Simulation summary

Compound; Case; Functional; Remark; Segregation energy from a substitutional site in bulk Ru (negative if bound) [eV]
Zr at the Σ13 (31-40)[0001] symmetric tilt grain boundary in hcp Ru; substituting for Ru 2.2 Å from the boundary plane, one solute atom per 0.83 nm²; DFT (r2SCAN); this method missed its lab check; -0.83